Computed values

Within optB88-vdW//r²SCAN+rVV10, (1-ethyl-1,4-cyclohexadiene)(ethylbenzene)ruthenium adsorbed on TiN(111) with a full monolayer of O at the next-layer N lattice sites and 1/3 ML H bonded to O (0.93 nm² periodic slab model) (remark: not checked against measurements; crowded by its periodic images) is found to have an energy of molecular adsorption, with negative values meaning bound of -1.60 eV.
The reaction Si-H* + Ru(PhEt)(Et-chd) → Si-Ru(Et-chd)(PhEt·H)* (Ru(PhEt)(Et-chd) = (1-ethyl-1,4-cyclohexadiene)(ethylbenzene)ruthenium) on α-cristobalite SiO2(101) (Si-H coverage 4.9 nm⁻²) (1.63 nm² periodic slab model) was studied in rev-vdW-DF2//r²SCAN+rVV10 (remark: r2SCAN+rVV10 missed its lab check on barriers; a lower path may exist), where its reaction barrier from the adsorbed state equals 1.54 eV, its transition-state energy relative to the separated reactants equals 0.94 eV and its largest barrier from any local minimum along the path equals 1.57 eV.
The reaction O-[C3H9Si]* + Hf(NO3)4 → O-Hf(NO3)3* + [C3H9Si]NO3 at a full inhibitor layer of (dimethylamino)trimethylsilane (bound by SiMe3(NMe2) + H* → SiC3H9* + C2H7N; 2.5 per nm²), less one molecule per cell, on amorphous HfO2 with 6.7 OH/nm² (in-plane cell area 1.19 nm², pressure of the gas 10 Pa) was studied in transition-state theory on optB88-vdW//r²SCAN+rVV10 (remark: not checked against measurements; one patch of a glass that a learned potential made; with estimated vibrations), where its log10(r_net / s⁻¹) per site at 150 °C, competing reactions neglected equals -9.8, its log10(r_net / s⁻¹) per site at 250 °C, competing reactions neglected equals -5.4 and its log10(r_net / s⁻¹) per site at 350 °C, competing reactions neglected equals -3.3.